wurtzite SiC, under biaxial strain of +4.5% in the (101̄0) plane by GGA-PBEsol => compression modulus 162 GPa; vs measured: unstrained SiC (phase not stated): bulk modulus 226 GPa (ceramic, ultrasonic pulse-echo)
VNbC₂ in #187 by GGA-PBEsol => compression modulus 249 GPa